Pd2YLi2 (P4/mmm, no. 123) | r2SCAN | magnetic moment: 0.00 Bohr magnetons per atom
SrRaSi2N4 (P21/c, no. 14) | r2SCAN+rVV10 | magnetic moment: 0.00 Bohr magnetons per atom
Sc2Ge3Br (Cmcm) | r2SCAN+rVV10 | magnetic moment: 0.00 Bohr magnetons per atom
Ag2Pt2Ni3 (R-3m, no. 166) | r2SCAN+rVV10 (remark: the magnetic order is undecided) | magnetic moment: 0.00 Bohr magnetons per atom